clean CoSi2(111) with the surface stacking sequence Si/Co/Si, N atom (bonded to N, and to Si and Co of the surface) of intact adsorbed N2O, coverage 0.91 per nm² | r2SCAN on r2SCAN+rVV10 geometries (remark: at best metastable, as a reacted form is lower) | initial-state Bader charge of N (no core hole) -0.86 e | final-state Bader charge of N, including the core-hole charge -1.00 e | adsorbate Bader electron gain in the core-hole state (overstates charge transfer) 0.79
gas-phase dissociative electron attachment e⁻ + GePhCl3 → GeCl3⁻ + Ph | ωB97M-V//ωB97X-D3(BJ) (remark: not checked against measurements) | thermodynamic threshold (T = 0 K) -0.14 eV
S vacancy near the interface of an amorphous Al2O3 layer on a MoS2 monolayer, 1.5 Å into the monolayer MoS2 from interface 2, at a site bonded to 3 Mo | TASK (remark: one site in one model; one charge is only metastable; a nearby site is lower; a lower state of another sort isn't counted; a broken-symmetry spin state; the same calculation in HSE06 missed its lab check) | energy separation from the monolayer MoS2 VBM up to the (-1/-2) transition level 2.10 eV
(CH3)3CN on Mo(110), 1.75 nm² cell | RPBE//rev-vdW-DF2 (remark: not checked against measurements) | ΔEf per adsorbate at θ = 0.6 nm⁻² (ref. CH4(g), NH3(g), H2(g)) 2.53 eV | ΔEf per adsorbate at θ = 1.1 nm⁻² (ref. CH4(g), NH3(g), H2(g)) 2.52 eV | ΔEf per adsorbate at θ = 1.7 nm⁻² (ref. CH4(g), NH3(g), H2(g)) 2.54 eV | ΔEf per adsorbate at θ = 2.3 nm⁻² (ref. CH4(g), NH3(g), H2(g)) 2.55 eV | ΔEf per adsorbate at θ = 2.9 nm⁻² (ref. CH4(g), NH3(g), H2(g)) 2.80 eV | ΔEf per adsorbate at θ = 3.4 nm⁻² (ref. CH4(g), NH3(g), H2(g)) 3.15 eV
pseudomorphic Al0.25Ga0.75N/GaN(0001), Ga atom (bonded to 1 H at 1.83 Å and 4 N at 1.99 to 2.04 Å; bonded to the added H; 6.1 Å into the Al0.25Ga0.75N from the interface at the N face (000-1) of GaN) at interstitial H (charge -1; 5.4 Å into the Al0.25Ga0.75N from the interface at the N face (000-1) of GaN) in a stack | HSE06 ΔSCF (remark: atoms' shifts narrowly missed their lab check; one small model of the interface; the alloy is an ordered stand-in; includes this model's interface dipole) | EB(Ga 2p) − ⟨EB⟩(Ga 2p inside defect-free GaN) -0.61 eV
gaseous MeC≡CMe, name: 2-butyne | binary-encounter-Bethe (BEB) theory on Hartree-Fock orbitals with an ωB97M-V threshold (remark: not checked against measurements) | total electron-impact ionization cross section Q_ion(70 eV) 9.77 Å² | total electron-impact ionization cross section Q_ion(100 eV) 9.46 Å² | total electron-impact ionization cross section Q_ion(200 eV) 7.44 Å² | total electron-impact ionization cross section Q_ion(500 eV) 4.33 Å² | total electron-impact ionization cross section Q_ion(1000 eV) 2.61 Å²
α-cristobalite SiO2(101) slab with single (Q3) silanols at a coverage of 4.9 nm⁻², Sn atom (bonded to 4 Cl, and to O of the surface) of intact adsorbed SnCl4, coverage 0.61 per nm² | r2SCAN on r2SCAN+rVV10 geometries | initial-state Bader charge of Sn (no core hole) 2.10 e | final-state Bader charge of Sn, including the core-hole charge 2.28 e | adsorbate Bader electron gain in the core-hole state (overstates charge transfer) 0.11
4H-carborundum [P63mc], V_Si-F_C pair, on the hexagonal site of Si and the quasi-cubic site of C, net spin 2 μB at charge +1 and 1 μB at charge 0, in a metastable form at charge 0 | HSE06 + one-dimensional multiphonon theory (remark: the carrier changes its orbital on the way; other routes probably dominate; such values missed their lab check badly, and real capture can be far faster) | direct nonradiative multiphonon hole capture cross section at T = 300 K, initial charge state 0 2.1e-23 cm² | direct nonradiative multiphonon hole capture cross section at T = 150 K, initial charge state 0 1.4e-23 cm² | direct nonradiative multiphonon hole capture cross section at T = 450 K, initial charge state 0 5.6e-23 cm² | Cp (300 K, direct multiphonon capture, defect charge q = 0 before capture) 1.9e-16 cm³/s | activation energy of the hole capture cross section near 300 K for charge state 0 0.04 eV
amorphous mixed oxide of indium, gallium and zinc in the atomic proportions 1:1:4, Zn atom (bonded to 5 O; 3.81 Å from the defect) at an O vacancy holding two H (charge 0; as two H on metals; the missing O was bonded to 1 Ga and 2 Zn; nearest metals Zn at 1.8 Å, Zn at 1.9 Å, Ga at 2.4 Å, Zn at 3.3 Å and Ga at 3.3 Å) | r2SCAN (remark: not checked against measurements; a learned potential made the glass; with the core hole its sign may differ) | initial-state chemical shift of the Zn 1s binding energy from its mean in the defect-free film -0.48 eV | defect-induced initial-state shift in the Zn 1s binding energy of the same atom 0.04 eV
H2 on clean anatase TiO2(101), coverage 0.86 per nm², intact | RPBE-D3//r2SCAN+rVV10 | adsorption energy (negative if bound) -0.14 eV
(111)-stacked superlattice of perovskite-structured SrTiO3 and SrZrO3, 1 and 1 cation planes in turn, stress-free, space group P21/c, pseudocubic axes a ≤ b ≤ c, single domain at 0 K and fixed strain | r2SCAN+rVV10 with PBEsol's Born charges and ε∞ (remark: this method missed its lab check; omits the quantum motion that keeps real SrTiO3 non-polar) | out-of-plane dielectric constant between fields of ±1 MV/cm 62.0 | polarization change ΔP⊥ under 1 MV/cm applied normal to the layers 5.40 μC cm⁻² | volumetric energy density on charging to 1 MV cm⁻¹ perpendicular to the layer planes 2.68 J/cm³
diamond cubic elemental silicon, C_i | r2SCAN (remark: the spin is unsure; a lower state may be missing) | number of unpaired electrons in the +1 charge state 1 | number of unpaired electrons in the 0 charge state 0.0 | number of unpaired electrons in the -1 charge state 1 | on-site magnetic moment of C in the +1 charge state, integrated over the PAW sphere 0.33 μ_B | on-site magnetic moment of C in the -1 charge state, integrated over the PAW sphere 0.02 μ_B
the reaction TiCpCl3* + H* → TiCl3* + CpH* on N/Ti-terminated TiN(100) | r2SCAN+rVV10//rev-vdW-DF2 (remark: the same calculation in rev-vdW-DF2 missed its lab check; the saddle is only one stage's, and another may be higher; a lower minimum lies just before the saddle; DFT didn't follow the whole path) | barrier height from the separately adsorbed reactants 0.44 eV
amorphous Ta2O5 with 4.7 OH per nm², H2O adsorbed on a full inhibitor layer of butylphosphonic acid (bound by BuPO3H2 + OH* → PC4H10O3* + H2O; 4.7 per nm²), 1.27 nm² cell | HSE06-D3(BJ)//r2SCAN+rVV10 (remark: r2SCAN+rVV10 missed its lab check on layers' densities and losses; one patch of a glass that a learned potential made; the reference surface relaxed to a lower form; the slab has a lower form) | ΔE_ads for the molecularly adsorbed state (negative = stable) -0.55 eV
reaction Cu(dmap)* + H* → Cu* + Hdmap* on Cu(111), Hdmap: 1-dimethylamino-2-propanol, dmap: 1-dimethylamino-2-propoxide | harmonic transition-state theory on rev-vdW-DF2 (remark: this method missed its lab check on barriers; the saddle is only one stage's, and another may be higher; DFT didn't follow the whole path) | log10 of the forward rate constant in s⁻¹ at 200 °C, per site at unit coverages 5.2 | log10 of the forward rate constant in s⁻¹ at 300 °C, per site at unit coverages 6.7 | log10 of the forward rate constant in s⁻¹ at 400 °C, per site at unit coverages 7.7 | 300 °C reverse rate constant per site at unit coverages, log10(k/s⁻¹) 11.4
NH2/NH-terminated β-Si3N4(0001) (6.0 NH2 nm⁻², 6.0 NH nm⁻²), gain peak (mostly the antisymmetric N-H stretch of hydrogen-bonded NH2 bonded to Si) in the infrared difference spectrum (after less before, reacting groups only, field normal to the surface, 20 cm-1 line width) of the step N-MoF5* + N2H4 → N-MoF4(NHNH2)* + HF (earlier: MoF6 binds at N-H and loses F as HF; one surface proton had also moved), 1.5 nm² cell | r2SCAN+rVV10 (remark: not checked against measurements; the product may have lower forms) | IR intensity gain per cell, expressed as a single line of equal peak height 25 km/mol